| Crystal | Case | Theory | Remark | QCC C_Q for Zn-67 [MHz] |
|---|---|---|---|---|
| low-density a-InGaZnO₄ (ρ = 5.24 g/cm³) | Zn atom (bonded to 4 O; 3.81 Å from the defect) at interstitial H (charge +1; as a hydroxyl; nearest metals Ga at 2.4 Å, Zn at 2.5 Å, Ga at 2.7 Å, Ga at 3.4 Å and Zn at 3.5 Å) | HSE06 on r2SCAN geometries | such values missed their lab check; a learned potential made the glass | 34.2 |